L12 NiPt3 (space group Pm-3m) by MN15-L (remark: doubtful: the run may have ended in a false, metastable or unconverged electronic or spin state) => average DOS within approximately ±0.2 eV of the Fermi level 2.021 states/eV per atom, ⟨vF⟩ 2.363 10⁵ m/s
TaNb2W3 (space group P4/mmm) by vdW-DF3-opt2 => V/N 16.7 Å³ per atom